Computed values

| Crystal | Symmetry | Case | Theory | Remark | Result |
|---|---|---|---|---|---|
| InGaZnO4 glass | - | Cu-for-Ga substitution (CuGa), average over sites | HSE | this method failed its lab check; a learned potential made the glass | (0/-) level relative to the valence band maximum 1.09 eV; (0/-) level's depth below the conduction band minimum 1.60 eV |
| NbRu4V3 | #123 | - | r²SCAN | - | Néel temperature 74 K |
| Ag2CdO4 | #88 | hole carriers | HSE06 + SOC | The holes are so heavy that they may hop rather than move in bands, which the calculation assumes | maximum power factor divided by relaxation time at 300 K 19 ×10¹⁰ W/(m K² s); maximum power factor divided by relaxation time at 600 K 22 ×10¹⁰ W/(m K² s); maximum power factor divided by relaxation time at 900 K 24 ×10¹⁰ W/(m K² s) |
| Ba2Lu2O5 | #123 | hole carriers | HSE06 + SOC | - | thermopower at 600 K for a doping level of 1e+18 cm⁻³ 783 μV/K; thermopower at 600 K for a doping level of 1e+19 cm⁻³ 585 μV/K; thermopower at 600 K for a doping level of 1e+20 cm⁻³ 391 μV/K; thermopower at 600 K for a doping level of 1e+21 cm⁻³ 223 μV/K |
| Cl2Hg2O2Sr | #14 | F-for-O substitution (FO), 4e site (0.33, 0.08, 1.0), in equilibrium with the decomposition products of the host | r²SCAN with HSE06 band edges | - | formation energy in the +1 charge state with the Fermi level at the valence band maximum -0.55 eV |
| FNTh | #166 | N antisite on the F site (NF), under the most favorable growth conditions for the defect | r²SCAN with HSE06 band edges | - | midgap formation energy 0.43 eV |
| AuMg2SrZn | #107 | - | r²SCAN | - | principal component of the electric field gradient at the gold site -14.8 ×10²¹ V/m²; η_Q(Au) 0.00; Au quadrupolar coupling constant C_Q (absolute value) 196 MHz; highest NQR transition frequency for Au 98.0 MHz |
| ScCo2NiB | P4/mmm | - | r²SCAN + SOC | - | magnetocrystalline anisotropy K 0.22 MJ/m³; magnetocrystalline energy 0.040 meV per magnetic atom |
| Cr2O8SbZr | #65 | - | r²SCAN | - | T_Curie 241 K; molecular-field ordering temperature 383 K; θ_CW 383 K; spin-wave bandwidth 139 meV; spin-wave stiffness constant D 193 meV Å²; exchange stiffness constant A_ex 2.9 pJ/m |
| Hf3RhIrCuAl3 | P-6 | 193Ir Mössbauer spectrum | r²SCAN | - | Mössbauer quadrupole splitting of iridium 6.39 mm/s; principal component of the electric field gradient at the iridium site 41.4 ×10²¹ V/m²; η_Q(Ir) 0.00 |
| BaCaO6SrW | #2 | hole carriers | r²SCAN + SOC | The holes are so heavy that they may hop rather than move in bands, which the calculation assumes | maximum power factor divided by relaxation time at 600 K 19 ×10¹⁰ W/(m K² s); maximum power factor divided by relaxation time at 900 K 21 ×10¹⁰ W/(m K² s) |
| Au2Ba5Rh | #55 | 197Au Mössbauer parameters | r²SCAN | - | Mössbauer quadrupole splitting of gold -1.19 mm/s; principal component of the electric field gradient at the gold site -11.0 ×10²¹ V/m²; η_Q(Au) 0.38 |
| AlKO12P4 | #12 | for T = 300 K | r²SCAN | - | κ_L ∥ a (within one 100 nm grain) 2.1 W/(m K); c-axis κ_ph within one 100 nm crystallite 2.3 W/(m K) |
| Cd2O7Re2 | #227 | - | optB88-vdW | - | local spin moment on Re 0.00 μ_B |
| Cd2B2O5 | P-1 | holes | r²SCAN + SOC | - | maximum power factor divided by relaxation time at 600 K 19 ×10¹⁰ W/(m K² s); maximum power factor divided by relaxation time at 900 K 22 ×10¹⁰ W/(m K² s) |
| corundum-type Mg4O9Ta2 | - | - | r²SCAN | - | polaron effective mass m*_p (electron) 2.9 m₀ |
| CrF2O2 | #12 | - | r²SCAN+rVV10 | - | mean Bader atomic volume of chromium 7.6 Å3; mean Bader atomic volume of oxygen 12.6 Å3; mean Bader atomic volume of fluorine 13.4 Å3 |
| IrNiScZn | #47 | 193Ir Mössbauer parameters | r²SCAN | - | Mössbauer quadrupole splitting of iridium -3.08 mm/s; principal component of the electric field gradient at the iridium site -19.7 ×10²¹ V/m²; η_Q(Ir) 0.30 |
| AuSe4Sn2 | #9 | 197Au Mössbauer parameters | r²SCAN+rVV10 | - | Mössbauer quadrupole splitting of gold -3.30 mm/s; principal component of the electric field gradient at the gold site -31.1 ×10²¹ V/m²; η_Q(Au) 0.09 |
| CrO4V | #12 | - | r²SCAN+U | - | C22 392 GPa |
| MnAlGe | Cm | - | r²SCAN + SOC | - | Mn orbital moment for magnetization along the b axis 0.019 μ_B; orbital magnetic moment of manganese with spins along [0.16 0 1] 0.022 μ_B |
| Ag2NpBr6 | P-31m | - | r²SCAN+rVV10 | - | atomization energy per atom 3.35 eV/atom; calculated density 5.86 g/cm³ |
| Ca2O6RuSn | #14 | - | r²SCAN shifted to the HSE06 gap | - | 589 nm absorption coefficient due to k-conserving transitions 12 per μm |
| Ba14Cu2In4N7 | #10 | - | r²SCAN+rVV10 | - | ⟨q_Bader⟩(Ba) 1.11 e; ⟨q_Bader⟩(Cu) 0.12 e; ⟨q_Bader⟩(In) -0.95 e; ⟨q_Bader⟩(N) -1.72 e |